r²SCAN+rVV10 gives TaIn$_{3}$S$_{2}$ in P-6m2 a density of 7.36 g/cm³, an energy above competing phases of 16 meV/atom, a cohesive energy of 4.40 eV/atom and a states at Fermi level of 0.36 per eV per atom. DFT-PBE predicts that Hf2IrGe in Cmc21 has a density of 13.80 g/cm³, an energy above competing phases of 6 meV/atom, a cohesive energy of 6.78 eV/atom and a states at Fermi level of 0.41 per eV per atom. DFT-r2SCAN predicts that CrNaH$_{3}$ in Pnma has a density of 2.61 g/cm³, a cohesive energy of 2.42 eV/atom and a states at Fermi level of 0.06 per eV per atom. DFT-PBE predicts that Sc$_{2}$Sb in P4/nmm has a density of 5.01 g/cm³, an energy above competing phases of -20 meV/atom, a cohesive energy of 4.43 eV/atom and a states at Fermi level of 0.76 per eV per atom. r²SCAN+U gives Mn$_{2}$Na$_{3}$O$_{5}$ in P1 a density of 4.11 g/cm³ and an energy above competing phases of 43 meV/atom. r²SCAN+U gives CrFe$_{3}$O$_{6}$ in Cm a density of 4.78 g/cm³ and an energy above competing phases of 65 meV/atom. DFT-r2SCAN predicts that NiAs-type ScTe has a density of 5.58 g/cm³, a cohesive energy of 4.49 eV/atom and a states at Fermi level of 0.69 per eV per atom. In experiments on it, the density is 5.65 g/cm³ (hexagonal, 298 K). r²SCAN+U gives CoNiLi$_{3}$O$_{5}$ in P-1 a density of 4.56 g/cm³ and an energy above competing phases of 30 meV/atom. DFT-r2SCAN gives Nb$_{3}$K$_{4}$O$_{8}$F$_{2}$ in Cmmm (treated as non-magnetic) a density of 4.23 g/cm³, a cohesive energy of 5.61 eV/atom and a states at Fermi level of 0.179 per eV per atom. r²SCAN+rVV10 predicts that RbLiBr2 in Cmcm has a density of 3.42 g/cm³, an energy above competing phases of 1 meV/atom and a cohesive energy of 3.22 eV/atom. r²SCAN+U+rVV10 predicts that K3Mo2O2Cl8 in Fmmm has a density of 2.62 g/cm³, an energy above competing phases of 20 meV/atom and a states at Fermi level of 0.15 per eV per atom. DFT-r2SCAN predicts that L12 AlCu$_{3}$ has a density of 7.48 g/cm³, an energy above competing phases of 11 meV/atom, a cohesive energy of 4.01 eV/atom and a states at Fermi level of 0.28 per eV per atom. r²SCAN+rVV10 predicts that Eu(PF6)F in Cm has a density of 4.47 g/cm³, an energy above competing phases of 98 meV/atom and a cohesive energy of 4.60 eV/atom. DFT-r2SCAN predicts that ZrCaTeO$_{6}$ in Pna2$_{1}$ has a density of 5.13 g/cm³, an energy above competing phases of -6 meV/atom and a cohesive energy of 5.57 eV/atom. rev-vdW-DF2 predicts that Sn$_{2}$LiP$_{2}$ in R-3m has a density of 4.49 g/cm³, an energy above competing phases of 61 meV/atom and a states at Fermi level of 0.39 per eV per atom. DFT-PBE gives tetragonal MoSi$_{2}$ a density of 6.20 g/cm³, a cohesive energy of 5.64 eV/atom and a states at Fermi level of 0.08 per eV per atom. In experiments on it, the density is 6.24 g/cm³ (C11, tetragonal, X-ray). DFT-r2SCAN gives IrPt$_{5}$O$_{8}$ in P-4m2 a density of 12.31 g/cm³, an energy above competing phases of 55 meV/atom, a cohesive energy of 4.74 eV/atom and a states at Fermi level of 0.62 per eV per atom. DFT-PBE gives CaC$_{2}$O$_{5}$ in Fdd2 a density of 2.52 g/cm³, an energy above competing phases of 109 meV/atom and a cohesive energy of 5.98 eV/atom. DFT-r2SCAN predicts that Ta$_{2}$MgYN$_{4}$ in Pnnm has a density of 9.80 g/cm³, an energy above competing phases of 69 meV/atom, a cohesive energy of 6.59 eV/atom and a states at Fermi level of 0.27 per eV per atom. DFT-r2SCAN predicts that ZrTaN3 in Pnma has a density of 9.83 g/cm³, a cohesive energy of 7.05 eV/atom and a states at Fermi level of 0.08 per eV per atom. r²SCAN+U gives FeCdF$_{4}$ in I4$_{1}$/amd a density of 4.63 g/cm³ and an energy above competing phases of 135 meV/atom. DFT-r2SCAN gives Th$_{7}$Si$_{3}$ in P6$_{3}$mc a density of 10.01 g/cm³, a cohesive energy of 5.96 eV/atom and a states at Fermi level of 1.231 per eV per atom. DFT-r2SCAN gives Sc$_{2}$BaOF$_{6}$ in Cmmm a density of 4.25 g/cm³. r²SCAN+U+rVV10 predicts that CoBrCl in Pna2$_{1}$ has a density of 3.64 g/cm³ and an energy above competing phases of 66 meV/atom. DFT-r2SCAN predicts that AlGaFe in Fdd2 has a density of 6.40 g/cm³, an energy above competing phases of 48 meV/atom and a cohesive energy of 3.83 eV/atom. DFT-r2SCAN predicts that SrHgSbH in P3m1 has a density of 7.10 g/cm³ and a cohesive energy of 2.35 eV/atom. DFT-PBE predicts that TiCaO$_{3}$ in R-3 has a density of 3.64 g/cm³, an energy above competing phases of 27 meV/atom and a cohesive energy of 6.43 eV/atom. Experiment gives TiCaO3 (Pnma) a density of 4 g/cm³. r²SCAN+U gives VRbCs$_{2}$Cl$_{6}$ in P-1 a density of 3.11 g/cm³ and an energy above competing phases of 9 meV/atom. DFT-PBE predicts that GeO$_{2}$ in I-43m has a density of 2.80 g/cm³ and a cohesive energy of 4.90 eV/atom. Measurements on GeO2 (phase not stated) find a density of 4.25 g/cm³. Measurements on GeO2 (rutile, P42/mnm) find a cohesive energy of 340.9 kcal/mol. DFT-r2SCAN gives RuCrSr$_{2}$O$_{6}$ in P4/mmm a density of 6.01 g/cm³, a cohesive energy of 5.41 eV/atom and a states at Fermi level of 0.404 per eV per atom. DFT-r2SCAN predicts that SrCaGa2Al2 in P-6m2 has a density of 3.51 g/cm³, an energy above competing phases of 39 meV/atom, a cohesive energy of 3.23 eV/atom and a states at Fermi level of 0.48 per eV per atom. r²SCAN+rVV10 gives BeBS2 in I-42m a density of 2.08 g/cm³ and a cohesive energy of 4.70 eV/atom.